DFT-r2SCAN predicts that HfPdH in Cmcm has a density of 12.49 g/cm³, an energy above competing phases of 146 meV/atom, a cohesive energy of 4.80 eV/atom and a states at Fermi level of 0.43 per eV per atom. r2SCAN+U predicts that triclinic MnKPO4 in P-1, #2 has a density of 2.99 g/cm³ and an energy above competing phases of -29 meV/atom. As measured, MnKPO4 (phase not stated) has a density of 3.2 g/cm³ (single crystal, 293 K). r2SCAN+rVV10 predicts that rhombohedral InYTe2 in R-3m, #166 has a density of 5.73 g/cm³, an energy above competing phases of 19 meV/atom and a cohesive energy of 4.14 eV/atom. r2SCAN+rVV10 gives orthorhombic InYTe3 in Cmc2_1, #36 a density of 5.41 g/cm³, an energy above competing phases of 25 meV/atom and a cohesive energy of 3.93 eV/atom. DFT-r2SCAN gives tetragonal Sn6Rh4Mn in I-42m, #121 a density of 8.63 g/cm³, an energy above competing phases of 64 meV/atom, a cohesive energy of 4.43 eV/atom and a states at Fermi level of 0.26 per eV per atom. DFT-r2SCAN predicts that Fe2TaAl in P4/mmm has a density of 10.07 g/cm³, an energy above competing phases of 98 meV/atom, a cohesive energy of 5.41 eV/atom and a states at Fermi level of 0.19 per eV per atom. DFT-r2SCAN gives zinc-blende RuN a density of 8.25 g/cm³, an energy above competing phases of 169 meV/atom, a cohesive energy of 5.37 eV/atom and a states at Fermi level of 0.53 per eV per atom. DFT-r2SCAN predicts that Mg17Al12 in I-43m has a density of 2.15 g/cm³, an energy above competing phases of 2 meV/atom, a cohesive energy of 2.51 eV/atom and a states at Fermi level of 0.34 per eV per atom. DFT-r2SCAN predicts that trigonal In7Ba2 in P-3m1, #164 has a density of 6.63 g/cm³, a cohesive energy of 2.81 eV/atom and a states at Fermi level of 0.459 per eV per atom. DFT-r2SCAN predicts that orthorhombic Rh6Mg5Sb in Immm, #71 has a density of 7.95 g/cm³, an energy above competing phases of -14 meV/atom, a cohesive energy of 4.25 eV/atom and a states at Fermi level of 0.30 per eV per atom. DFT-r2SCAN gives FeCo2 in P4/mmm a density of 8.54 g/cm³, an energy above competing phases of 11 meV/atom, a cohesive energy of 4.84 eV/atom and a states at Fermi level of 0.72 per eV per atom. r2SCAN+rVV10 predicts that rhombohedral Bi2Ba3O8 in R-3m, #166 has a density of 6.71 g/cm³, an energy above competing phases of 117 meV/atom and a cohesive energy of 4.63 eV/atom. DFT-r2SCAN predicts that tetragonal PtPdCeGe2 in P4/nmm, #129 has a density of 10.20 g/cm³, an energy above competing phases of -17 meV/atom, a cohesive energy of 5.25 eV/atom and a states at Fermi level of 0.52 per eV per atom. DFT-r2SCAN predicts that monoclinic Zr5ScN6 in C2/m, #12 has a density of 6.79 g/cm³, an energy above competing phases of 7 meV/atom, a cohesive energy of 7.10 eV/atom and a states at Fermi level of 0.28 per eV per atom. DFT-r2SCAN predicts that tetragonal Ga4Co5Mn in P4/mmm, #123 has a density of 8.92 g/cm³, an energy above competing phases of 13 meV/atom, a cohesive energy of 4.02 eV/atom and a states at Fermi level of 0.35 per eV per atom. DFT-r2SCAN predicts that tetragonal Sn2TiO6 in P4_2/mnm, #136 has a density of 6.09 g/cm³, an energy above competing phases of 33 meV/atom and a cohesive energy of 5.43 eV/atom. DFT-r2SCAN predicts that orthorhombic Ga3ZnTi2 in Cmmm, #65 has a density of 6.76 g/cm³, an energy above competing phases of -4 meV/atom, a cohesive energy of 3.69 eV/atom and a states at Fermi level of 0.42 per eV per atom. r2SCAN+U predicts that tetragonal WFe2O6 in P4_2/mnm, #136 has a density of 6.73 g/cm³ and an energy above competing phases of 13 meV/atom. DFT-r2SCAN gives tetragonal Al3Pd2Ti in P4/mmm, #123 a density of 6.36 g/cm³, an energy above competing phases of 29 meV/atom, a cohesive energy of 4.69 eV/atom and a states at Fermi level of 0.38 per eV per atom. r2SCAN+U predicts that trigonal CoBaTeO6 in P312, #149 has a density of 5.38 g/cm³ and an energy above competing phases of 3 meV/atom. r2SCAN+rVV10 predicts that monoclinic Zr5Se8 in Cm, #8 has a density of 5.88 g/cm³, an energy above competing phases of 78 meV/atom, a cohesive energy of 5.46 eV/atom and a states at Fermi level of 0.45 per eV per atom. r2SCAN+rVV10 gives tetragonal In2GeSe in I-42d, #122 a density of 5.42 g/cm³, an energy above competing phases of 15 meV/atom and a cohesive energy of 3.33 eV/atom. DFT-r2SCAN predicts that strontianite (SrCO3) has a density of 3.80 g/cm³, an energy above competing phases of -455 meV/atom and a cohesive energy of 6.05 eV/atom. Measurements on it find a density of 3.72 g/cm³ (strontianite). DFT-r2SCAN predicts that MnGaAl2 in I4/mmm has a density of 5.07 g/cm³, an energy above competing phases of 23 meV/atom, a cohesive energy of 3.50 eV/atom and a states at Fermi level of 0.33 per eV per atom.